Calculated properties

G0W0@ωB97X-D3(BJ)//ωB97X-D3(BJ) gives gaseous AsMe2(SiMe3) (name: dimethyl(trimethylsilyl)arsine) a vertical ionization energy from occupied level 1 (counted from the HOMO, degenerate levels as one) of 8.2 eV, a vertical ionization energy from occupied level 2 (counted from the HOMO, degenerate levels as one) of 9.8 eV, a vertical ionization energy from occupied level 3 (counted from the HOMO, degenerate levels as one) of 10.8 eV, a vertical ionization energy from occupied level 4 (counted from the HOMO, degenerate levels as one) of 11.1 eV, a vertical ionization energy from occupied level 5 (counted from the HOMO, degenerate levels as one) of 11.3 eV and a vertical ionization energy from occupied level 6 (counted from the HOMO, degenerate levels as one) of 13.6 eV.
G0W0@ωB97X-D3(BJ)//ωB97X-D3(BJ) predicts that gaseous Ga(iPr) (name: isopropylgallium) has a vertical ionization energy from occupied level 1 (counted from the HOMO, degenerate levels as one) of 7.4 eV.